Computed values

[r2SCAN+rVV10] orthorhombic Ba3Al2P4 (001) (space group Pnma, no. 62), Ba-terminated, with P beneath, from the bulk band edges: electron affinity = 1.46 eV
[hybrid DFT (HSE06)] rhombohedral Ba3Dy4O9 (space group R32, no. 155), oxygen vacancy (V_{O}) (remark: further charges may be stable; The perfect crystal gains by a distortion that a defect or a carrier set off in another calculation, so it is probably unstable at 0 K, and these numbers are for the undistorted form; 4f levels left out): (2+/+) thermodynamic transition level above the valence band edge = 3.00 eV, (2+/+) thermodynamic transition level below the conduction band edge = 1.72 eV, (+/0) thermodynamic transition level above the valence band edge = 3.94 eV, donor ionization energy (+/0) = 0.77 eV
[RPA+ on HSE06's orbitals] ZnSe, migration of the gallium interstitial, q = +1 (remark: this method missed its lab check): three-dimensional diffusion barrier = 0.68 eV
[r2SCAN with HSE06 band edges] tetragonal PbTiO3, cobalt incorporated on the titanium sublattice (Co_{Ti}), in the growth that favours it most: charge-state +2 formation energy (E_F at the VB maximum) = 1.82 eV, charge-state +1 formation energy (E_F at the VB maximum) = 1.33 eV, charge-state 0 formation energy (E_F at the VB maximum) = 1.34 eV, charge-state -1 formation energy (E_F at the VB maximum) = 1.69 eV, charge-state -2 formation energy (E_F at the VB maximum) = 3.33 eV
[hybrid DFT (HSE06)] orthorhombic LaY7O12 (011) (space group I212121, no. 24), O-terminated, with LaO beneath, from the bulk band edges: electron affinity = 0.17 eV
[DFT (r2SCAN)] Sr2AuN (space group Cmcm), neutral N vacancy, N-rich: defect formation energy without geometry optimisation = 1.62 eV
[r2SCAN with HSE06 band edges] Ca5Ga2As6 (space group Pbam), Si on As's site, site 4h at 0.02 0.41 0.5 (remark: further charges may be stable): acceptor ionization energy (0/-) = 0.47 eV, (0/-) thermodynamic transition level below the conduction band edge = 0.23 eV
[DFT (r2SCAN)] α-Zn2SiO4 (21-31), Zn-terminated, with Zn and 3 O beneath: occupied surface-state level above the bulk VBM = 1.00 eV, directionally averaged tensile surface stress = 0.1 N/m
[DFT (r2SCAN)] tetragonal La2Co3NiP4 (001) (space group P-4m2, no. 115), terminated by a half-occupied layer of La, with P beneath and, on the other side, terminated by a half-occupied layer of La, with Co beneath: mean specific surface energy = 1.72 J/m², tensile surface stress averaged over both faces and all in-plane directions = 1.6 N/m
[r2SCAN with HSE06 band edges] Rb2NaAl6F21 (space group C2), Si on Al's site, site 4c at 0.19 0.22 0.31 (remark: By its imaginary polar vibration the perfect crystal would distort at 0 K, and these numbers are for the undistorted form): (+/-) thermodynamic transition level above the valence band edge = 7.96 eV, (+/-) thermodynamic transition level below the conduction band edge = 1.61 eV
[hybrid DFT (HSE06)] orthorhombic Ba2CaPd3O6 (space group Fmmm, no. 69), palladium vacancy (V_{Pd}), site 16n at 0.16 0 0.15 (remark: further charges may be stable): (-/2-) thermodynamic transition level above the valence band edge = 0.54 eV, (-/2-) thermodynamic transition level below the conduction band edge = 2.52 eV
[hybrid DFT (HSE06)] monoclinic Ba2LaTaO6 (space group P21/c, no. 14), tungsten incorporated on the tantalum sublattice (W_{Ta}): (+/0) thermodynamic transition level above the valence band edge = 3.74 eV, donor ionization energy (+/0) = 1.35 eV, acceptor ionization energy (0/-) = 4.28 eV, (0/-) thermodynamic transition level below the conduction band edge = 0.81 eV, (-/2-) thermodynamic transition level above the valence band edge = 4.70 eV, (-/2-) thermodynamic transition level below the conduction band edge = 0.40 eV
[r2SCAN with HSE06 band edges] monoclinic Cu2CdGeSeS3 (space group Cm, no. 8), iron incorporated on the copper sublattice (Fe_{Cu}), in the growth that favours it most (remark: further charges may be stable): charge-state +1 formation energy (E_F at the VB maximum) = -0.23 eV, charge-state 0 formation energy (E_F at the VB maximum) = 0.87 eV, charge-state -1 formation energy (E_F at the VB maximum) = 3.03 eV
[DFT (r2SCAN)] monoclinic EuAl3(BO3)4 (110) (space group C2, no. 5), O-terminated, with O, B and O beneath, from the bulk band edges: electron affinity = 7.11 eV
[DFT (r2SCAN)] monoclinic SnGe4O9 (100) (space group C2, no. 5), O-terminated, with Ge (out of GeO), O (out of GeO) and O beneath: occupied surface-state level above the bulk VBM = 1.31 eV, directionally averaged tensile surface stress = -0.5 N/m
[DFT (r2SCAN)] orthorhombic Fe5Al6 (space group Immm, no. 71), neutral aluminum vacancy (V_{Al}), site 8l at 0 0.28 0.16, Al-rich (remark: ends as Fe on Al's site beside a vacancy of Fe): formation energy = 0.88 eV
[DFT (r2SCAN)] orthorhombic ZnB4O7 (110) (space group Cmcm, no. 63), BO-terminated, with 3 O beneath, from the bulk band edges: electron affinity = 1.08 eV
[DFT (r2SCAN)] tetragonal ScZrN2 (space group P4/mmm, no. 123): volume per atom = 11.7 Å^3/atom
[r2SCAN with HSE06 band edges] tetragonal La4Si2O7Se3 (space group I41/amd, no. 141), nitrogen incorporated on the selenium sublattice (N_{Se}), site 4b at 0 0.25 0.38, in the growth that favours it most (remark: further charges may be stable): charge-state 0 formation energy (E_F at the VB maximum) = 3.81 eV, charge-state -1 formation energy (E_F at the VB maximum) = 4.48 eV
[CCSD(T) embedded in RPA+] β-Si3N4, migration of the bromine interstitial, q = +1 (remark: this method missed its lab check): migration barrier along [0 0 1] = 0.37 eV
[hybrid DFT (HSE06)] zinc-blende SiGe (space group F-43m, no. 216), tin incorporated on the germanium sublattice adjacent to an interstitial hydrogen atom (Sn_{Ge}–H_{i}), an ordered alloy (remark: Sn_Ge–H_i(+1) can rearrange into a lower defect; shallow levels aren't counted): most positive stable charge state = 1 e
[hybrid DFT (HSE06)] triclinic C12H12Br3N2Sb (001) (space group P-1, no. 2), Br-terminated, with 2 H beneath, from the bulk band edges: electron affinity = 2.65 eV
[DFT (r2SCAN)] cubic Nb4Fe2N (100) (space group Fd-3m, no. 227), terminated by a half-occupied layer of Nb, with Nb beneath: directionally averaged tensile surface stress = 1.8 N/m
[r2SCAN+rVV10 with HSE06 band edges] orthorhombic RbKS (space group Pnma, no. 62), chlorine incorporated on the sulfur sublattice (Cl_{S}), in the growth that favours it most: charge-state +1 formation energy (E_F at the VB maximum) = -2.04 eV, charge-state 0 formation energy (E_F at the VB maximum) = 1.30 eV
[DFT (r2SCAN)] verbeekite (PdSe2), (001) slab, Se-terminated, with Pd beneath: directionally averaged tensile surface stress = 0.7 N/m
[DD-RSH-CAM] orthorhombic K2LiInAs2 (space group Cmce, no. 64), lithium vacancy (V_{Li}): acceptor ionization energy (0/-) = 0.07 eV, (0/-) thermodynamic transition level below the conduction band edge = 1.66 eV
[r2SCAN+rVV10 with HSE06 band edges] tetragonal SrAu2S2 (space group I41/amd, no. 141), lanthanum incorporated on the strontium sublattice (La_{Sr}), in the growth that favours it most (remark: further charges may be stable): defect formation energy E^f for a mid-gap Fermi level = 1.03 eV
[r2SCAN with HSE06 band edges] orthorhombic Ga3Al2P3S3 (space group Pmm2, no. 25), interstitial hydrogen atom (H_{i}), in the growth that favours it most: charge-state +1 formation energy (E_F at the VB maximum) = -0.30 eV, charge-state -1 formation energy (E_F at the VB maximum) = 3.29 eV
[DFT (r2SCAN)] orthorhombic La2Pt3Al4Si2 (130) (space group Cmmm, no. 65), La-terminated, with Al beneath: outward relaxation of surface La atoms relative to the slab center = -0.22 Å
[r2SCAN with HSE06 band edges] Cu2ZnSnS4 (space group Pmn21), Fe on Sn's site: number of unpaired spins in charge state 0 = 4, number of unpaired spins in charge state -1 = 5
[hybrid DFT (HSE06)] monoclinic Cu2(PO4)F (001) (space group C2/c, no. 15), terminated by a half-occupied layer of Cu, with OF, 2 O, Cu, O, P, P, O, Cu, 2 O, OF, 2 Cu and OF beneath, from the bulk band edges: ionization potential (IP) = 8.42 eV
[r2SCAN+rVV10] rhombohedral SiAsTe3 (10-14) (space group R-3, no. 148), Te-terminated, with AsTe and Si beneath, from the bulk band edges: electron affinity = 4.18 eV